r²SCAN+SOC predicts that a Pt_Ag[0] center (next to 5 Ag and 7 Pt) in Pt7Ag5 [Pmm2] (Pt-rich limit, 36-atom supercell) (remark: doubtful: it includes the strain energy of another functional's geometry) has an E_f of 0.15 eV. WC gives a v_N[0] center in HfTiN2 [I4_1/amd] (32-atom cell, chemical potentials of the pure elements) (remark: doubtful: it includes the strain energy of another functional's geometry) an E_f of 3.35 eV.